Calculated properties

r²SCAN+rVV10 gives the band of the rock of NH2 bonded to Hf (mixed with the Hf-N stretch of NH2 bonded to Hf; 2 modes per cell) at the reacting site after the step O-HfBr3* + NH3 → O-HfBr2(NH2)* + HBr (earlier: HfBr4 binds at O-H and loses Br as HBr) on α-cristobalite SiO2(101) with a single-silanol density of 4.9 nm⁻² (1.6 nm² cell) (remark: not checked against measurements; the product may have lower forms; less sure, as it couples to atoms that were held) an out-of-plane IR intensity per cell of 2.0 km/mol.
rev-vdW-DF2 predicts that the band of the symmetric Sn-Cl stretch of Cl bonded to Sn (mixed with the motion of the slab's own bonds; 2 modes per cell) at the reacting site after the step SnCl4(g) → SnCl3* + Cl* (at two bonded surface atoms (bare Si and bare Si)) on otherwise H-saturated Si(110) surface (1.3 nm² cell) (remark: not checked against measurements; the product may have lower forms; less sure, as it couples to atoms that were held) has an out-of-plane IR intensity per cell of 14 km/mol.